First-principles data

RPBE//rev-vdW-DF2 gives an overlayer of NH2 on Al-terminated NiAl(100) (surface cell area 1.0 nm²) (remark: not checked against measurements; the surface itself rearranges; at best metastable in rev-vdW-DF2) a mean energy of formation per adsorbate from NH3(g) and H2(g) at 13.1 per nm² of -0.34 eV.

r2SCAN ΔSCF on r2SCAN+rVV10 geometries predicts that a surface Hf atom (bonded to 6 O; 0.9 Å below the adsorbate-free surface's top heavy atom) beside reacted SiF4 (split into F3Si (on Hf and O) and F (on Hf)) on pristine monoclinic HfO2(001) (coverage = 0.95/nm2) (remark: its lab check passed, but had no case like this; the surface is metastable, as it has a lower form; its calibration, in a metal, may not carry over; other products may be lower; less sure for a transition metal in a compound) has a BE(Hf 4f7/2) relative to E_vac of the surface prior to adsorption (single-line experimental calibration) of 22.12 eV.

harmonic transition-state theory on RPBE//rev-vdW-DF2 gives the reaction CH2CHCO* + O* → CHCHCO* + OH* on the Ni(111) surface a log10(k_f/s⁻¹) at 200 °C, per site at unit coverages of 1.6, a log10(k_f/s⁻¹) at 300 °C, per site at unit coverages of 3.7, a log10(k_f/s⁻¹) at 400 °C, per site at unit coverages of 5.1 and a log10 of the reverse rate coefficient in s⁻¹ per surface site at 300 °C, for unit coverages of the reacting species of 4.0.

transition-state theory with Eckart tunneling on PW6B95-D3(BJ)//ωB97X-D3(BJ) predicts that the gas-phase conversion of WH(O)2Cl to WH2(O)2 via protonolysis by H2 with release of HCl (remark: the same calculation in ωB97M-V missed its lab check on rates) has a log10 k at 100 °C (high-pressure limit, k in cm³ molecule⁻¹ s⁻¹) of -31.4, a log10 k at 200 °C (high-pressure limit, k in cm³ molecule⁻¹ s⁻¹) of -27.4, a log10 k at 300 °C (high-pressure limit, k in cm³ molecule⁻¹ s⁻¹) of -24.7 and a log10 k at 400 °C (high-pressure limit, k in cm³ molecule⁻¹ s⁻¹) of -22.8.

r2SCAN gives TaAl3 in I4/mmm (D022 structure, in uniaxial strain normal to (001), lateral lattice held) a length of the most stretched Ta–Al bond at 0% tensile strain of 2.861 Å, a length of the most stretched Ta–Al bond at 1.2% tensile strain of 2.880 Å, a length of the most stretched Ta–Al bond at 3% tensile strain of 2.908 Å, a length of the most stretched Ta–Al bond at 6% tensile strain of 2.957 Å, a length of the most stretched Ta–Al bond at 9% tensile strain of 3.005 Å and a length of the most stretched Ta–Al bond at 12% tensile strain of 3.055 Å.

detailed balance with unit sticking on r2SCAN+rVV10//rev-vdW-DF2 predicts that Al(N(CH3)2)2(MeCp) adsorbed on Al-terminated D023-ZrAl3(110) (remark: the same calculation in rev-vdW-DF2 missed its lab check on binding energies) has a log10(k_d/s⁻¹) for desorption at 200 °C of -11.9, a log10(k_d/s⁻¹) for desorption at 300 °C of -6.1 and a log10(k_d/s⁻¹) for desorption at 400 °C of -2.1.

optB88-vdW//rev-vdW-DF2 predicts that the reaction H2* + Cl* → HCl* + H* on Si-terminated CoSi2(111) precovered with 9.9 Cl per nm² (surface cell area 1.12 nm²) (remark: the same calculation in rev-vdW-DF2 missed its lab check on clean surfaces' barriers; the layer has a lower arrangement that the search missed; the barrier may be too high, as the path starts above the reactants' lowest state; may include a further rebuilding of the surface; it binds differently on the clean surface) has a transition-state energy relative to that on the clean surface, both referenced to the gas phase of 1.93 eV.

HSE06 ΔSCF on r2SCAN geometries predicts that B on C's site next to P on C's site in 4H-SiC in P63mc (4H polytype, charge 0, on the C site with 4 Si at 1.89 Å and the C site with 4 Si at 1.88 to 1.90 Å, atom: Si with 2 C at 1.86 to 1.87 Å, 1 B at 1.89 Å and 1 P at 2.15 Å, 1.9 Å from the defect) (remark: such values missed their lab check; the frozen core may make Si's shifts 10 to 20% too large) has a silicon 2p core-electron binding energy minus its value at the same site in the defect-free lattice of -0.78 eV and a Si 2p core-level binding energy shift relative to the average over Si sites in the perfect crystal of -0.79 eV.